| Crystal | Symmetry | System | Theory | Remark | Result |
|---|---|---|---|---|---|
| Au7AgGa2Sb2 | I4/mmm | neutral vacant Sb site (Vac_Sb), 24-atom supercell, referenced to the pure elements | r²SCAN | - | ΔE_f 0.55 eV |
| Sr2Ni2SnSi3 | Cm | - | SevenNet-0 (machine-learned potential) | - | V/N 20.1 A^3/atom |
| Hf5Ru4In | P4/mmm | - | HSE | doubtful: it includes the strain energy of another functional's geometry | enthalpy of formation -0.80 eV/atom |
| Pt4Cu(110) surface | I4/m | thickness t = 12.9 Å | r²SCAN | - | E_vac − E_F 5.36 eV |
| IrRhCoAl3(110) surface | P4mm | thickness t = 4.2 Å | HSEsol | - | degree of spin polarisation around E_F -12.60 %; largest local magnetic moment (spin contribution) 1.756 μB |
| CeNi2Ge2(100) surface | I4/mmm | thickness t = 4.1 Å | GGA-PBEsol | - | E_vac − E_F 4.12 eV |
| CaAg4ZnGa2 | R-3m | - | r²SCAN | - | D(E) averaged from about 0.2 eV below to about 0.2 eV above E_F 0.315 states/eV per atom |
| MgPtGa3 | I4mm | (100) surface, 5.7 Å film | r²SCAN | doubtful | D(E) averaged from about 0.2 eV below to about 0.2 eV above E_F 0.454 states/eV per atom |